Simulation summary

Formula; Symmetry; Case; measured; Functional; Remark; Ionization potential [eV]
ilmenite-type LiNbO3(0001) surface; -; slab thickness = 9.4 Å; -; optB88-vdW; -; 6.95
ordered Ga0.75Al0.25N(010) surface; Cm, monoclinic; slab thickness = 6.4 Å; -; WC; -; 5.88
BeZnSTe(11-20) surface; R3m, rhombohedral; slab thickness = 3.9 Å; -; HSE06@PBE; -; 6.56
VCl3; R-3, rhombohedral; ultrathin sheet, 2 ML; -; r2SCAN+rVV10; -; 6.55
MoSSe; Cm, monoclinic; ultrathin sheet, 1-layer slab; -; r2SCAN+rVV10; -; 5.84
ordered Hg0.5Cd0.5Se; -; thin film exposing the (11-20) face, roughly 9 Å in thickness, outermost Se sites occupied by Te; -; PBE; -; 5.38
ilmenite NaSbO3; R-3; (11-20) surface, 5.3 Å film; -; HSE06; doubtful: the cells may differ in a second way, such as a distortion that only some of them made, so their differences needn't come from the stated change; 7.94
PbCO3; -; thin film exposing the (010) face, roughly 8 Å in thickness, outermost O sites occupied by S; -; PBEsol; -; 5.63
B8 MgTe(10-10) surface; -; slab thickness = 14.7 Å; -; LDA; -; 5.84
ordered Sc0.75Al0.25N(11-20) surface; R-3m, rhombohedral; slab thickness = 7.7 Å; -; PBEsol; -; 3.38
ordered Si0.5Ge0.5(11-20) surface; R-3m, rhombohedral; H-passivated thin film, t = 5.9 Å; -; PBE; -; 4.70
Mg3ZnO4; P4/mmm; (110) surface, 6.3 Å film; -; PBEsol; -; 4.82
TaAs(100) surface; I41md, tetragonal; slab thickness = 3.5 Å; -; r²SCAN; -; 4.99
ordered Sc0.8In0.2N(110) surface; I4/mmm, tetragonal; slab thickness = 9.0 Å; -; PBEsol; -; 3.87
wurtzite AlAs; P63mc; (10-10) surface, 10.5 Å film; AlAs (F-43m): ionisation energy = 6 eV; PBE+D3(BJ); -; 5.34
HfSSe; P2/m, monoclinic; ultrathin sheet, 2 ML; -; PBE+D3(BJ); -; 5.72
AsSbSe2Te; R3m, rhombohedral; ultrathin sheet, 2 ML; -; PBE+D3; doubtful; 5.21
BN; -; silicon replacing nitrogen in a sheet, 1 in every 16 substituted; -; PBE+D3; doubtful; 5.29
BaSeO3(100) surface; P21/m, monoclinic; slab thickness = 8.9 Å; -; PBE0@PBE; -; 6.37
ordered ZnSe0.5S0.5(100) surface; Pmn21, orthorhombic; slab thickness = 5.8 Å; -; PBEsol; -; 6.06
BaSrF2I2(010) surface; P21/m, monoclinic; slab thickness = 9.1 Å; -; LDA; -; 6.14
AuI; P42/ncm, tetragonal; ultrathin sheet, 2 ML; -; r2SCAN+rVV10; -; 5.07
Al2SeS; -; sheet; -; r²SCAN; -; 6.29
ordered Cd0.25Zn0.75O(11-20) surface; P3m1, trigonal; slab thickness = 6.7 Å; -; PBE; -; 5.91
ordered Hf0.5Zr0.5O2(001) surface; P-421m, tetragonal; slab thickness = 12.9 Å; -; r²SCAN; -; 5.92
Sc2Ge2Se5; P-3m1, trigonal; ultrathin sheet, 1-layer slab; -; rev-vdW-DF2; -; 6.06
Ge4S3Se5; C2; (100) surface, 10.2 Å film; -; PBE; -; 5.65
rhombohedral Bi2Se3; R-3m, rhombohedral; ultrathin sheet, 2 ML; -; LDA; -; 5.74
PtSe2; -; ultrathin sheet; -; PBE; -; 5.73
wurtzite ZnSe(10-10) surface; -; slab thickness = 3.5 Å; ZnSe (F-43m): ionisation energy = 6.82 eV (vacuum-cleaved surface); PBE; -; 5.76
SnGeSeTe; R3m; (11-20) surface, 6.4 Å film; -; PBE; -; 4.72
ordered Hf0.5Ti0.5O2(100) surface; Pmma, orthorhombic; slab thickness = 3.9 Å; -; PBEsol; -; 7.12